Calculated properties

CdCo₂Si (space group Cmmm) / HSE12 / near-Fermi-level density of states (DOS, window half-width ≈ 0.4 eV) 0.274 states/eV per atom
Mg₄MnSTe₄ (space group I4̄), (1 0 0) surface plane, 9.8 Å thick film / PBEsol / surface energy per unit area 0.6 J/m^2
NiTa₃ (space group Pm3̄n) / TPSS / near-Fermi-level density of states (DOS, window half-width ≈ 0.4 eV) 1.003 states/eV per atom
Nb5Pd4Au (space group P4/mmm), (110) surface, 3.9 Å film / LDA (remark: doubtful: it includes the strain energy of another functional's geometry) / surface energy per unit area 2.6 J/m^2